DFT results

Crystal, Space group, Theory, "(∂Eg/∂T)_V at T ≈ 300 K (fixed cell, r²SCAN phonons) [meV/K]"
defect chalcopyrite ZnGa2Te4, -, r²SCAN, -0.444
zinc-blende BeSe, F-43m, r²SCAN, -0.324